Computed values

We ran PBEsol ΔSCF on r²SCAN+rVV10 geometries on a C atom (in C2H5Zn; bonded to 3 H and C) of the adsorbed product of the step O-H* + ZnEt2 → O-ZnEt* + C2H6 on hydroxyl-covered m-HfO₂(1̄11) with terminal OH at 2.3/nm², bridging OH at 2.3/nm² and H₂O at 2.3/nm² (0.76 nm⁻² coverage) (remark: its lab check passed, but had no case like this; the product may have lower forms) and found that its C 1s core ionization energy (relative to the vacuum level of the surface with no adsorbate, calibrated using one experimental peak) is 289.44 eV.

We ran PBEsol ΔSCF on r²SCAN+rVV10 geometries on a C atom (bonded to H and 2 C) of intact adsorbed acetylacetone (enol) on bare bixbyite In2O3(111) (coverage 0.56 per nm²) (remark: at best metastable, as a reacted form is lower) and found that its C 1s core ionization energy (relative to the vacuum level of the surface with no adsorbate, calibrated using one experimental peak) is 288.79 eV.

We ran PBEsol ΔSCF on r²SCAN+rVV10 geometries on a C atom (in a molecule with no bond to the surface; bonded to 2 O and C) of intact adsorbed acetic acid on α-quartz SiO₂(0001) surface at a geminal hydroxyl coverage of 9.7 nm⁻² (0.70 nm⁻² coverage) (remark: its lab check passed, but had no case like this; less sure, as electrons probably drifted into a level that the hole pulls down) and found that its C 1s core ionization energy (relative to the vacuum level of the surface with no adsorbate, calibrated using one experimental peak) is 295.44 eV.

When a C atom (bonded to 3 C and Ru) of intact adsorbed Ru(EtCp)2 on pristine molybdenum (110) substrate (0.89 nm⁻² coverage) is calculated with PBEsol ΔSCF on r²SCAN+rVV10 geometries (remark: its lab check passed, but had no case like this; partly dissociated, with a bond stretched by over 18%), the BE(C 1s) relative to the Fermi edge with single-line experimental calibration is 284.91 eV.